Simulation summary

initially bare Mo(100), then modified (added F: 5.1 per nm²), recoil ejection of MoF from the surface, kick along the outward normal to the group MoF as a whole with ligands that it shared with its neighbours, which has 9 Mo-Mo and 1 F-Mo bonds to the surface and whose Mo lies 1.48 Å below the highest atom, 0.79 nm² cell at 0 K, one trajectory after a recoil of 7.331 eV | r2SCAN molecular dynamics | rise of the MoF (at 15.75 fs) 0.53 Å | rise of the MoF (at 32.95 fs) 1.04 Å | rise of the MoF (at 52.31 fs) 1.53 Å | rise of the MoF (at 75.2 fs) 2.02 Å | rise of the MoF (at 104.62 fs) 2.53 Å | rise of the MoF (at 140.58 fs) 3.02 Å